C₁₈H₄₂O₂OsP₂ in P1̄ by r2SCAN+rVV10 shifted to the HSE06 gap -> index of refraction at 24° to the a-axis for a wavelength of 589 nm 1.69, n(589 nm) at 47° from c 1.74, index of refraction at 36° to the b-axis for a wavelength of 589 nm 1.82
Rb3TlNp2Se6 in C2/m by r2SCAN+rVV10 shifted to the HSE06 gap -> n(589 nm) at 32° from c 2.40, refractive index nb at 589 nm 2.49, index of refraction at 48° to the a-axis for a wavelength of 589 nm 2.65
K₃LaGe₂O₇ in P6₃/mmc by r2SCAN shifted to the HSE06 gap -> refractive index at 589 nm (E ⊥ c) 1.65, refractive index n in the crystallographic c direction at λ = 589 nm 1.66
C12H12Cl4N2O2Pu in P-1 by r2SCAN+rVV10 shifted to the HSE06 gap -> n(589 nm) at 37° from c 1.70, index of refraction at 31° to the b-axis for a wavelength of 589 nm 1.93, index of refraction at 32° to the a-axis for a wavelength of 589 nm 2.26
Mg6NiFeO8 in Pmmm by r2SCAN+U shifted to the HSE06 gap -> real part of the refractive index for E ∥ a at 589 nm 1.86, refractive index nb at 589 nm 1.86, refractive index n in the crystallographic c direction at λ = 589 nm 1.87
ScCrPoO₆ in P3̄1c by r2SCAN shifted to the HSE06 gap -> refractive index at 589 nm (E ⊥ c) 4.46, refractive index n in the crystallographic c direction at λ = 589 nm 2.43
francium cobalt oxide (FrCoO₂) in Cmcm by r2SCAN+U shifted to the HSE06 gap -> real part of the refractive index for E ∥ a at 589 nm 1.66, refractive index nb at 589 nm 1.91, refractive index n in the crystallographic c direction at λ = 589 nm 2.04
Rb₅AsS₄Cl₂ in Amm2 by r2SCAN+rVV10 shifted to the HSE06 gap -> real part of the refractive index for E ∥ a at 589 nm 1.81, refractive index nb at 589 nm 1.80, refractive index n in the crystallographic c direction at λ = 589 nm 1.80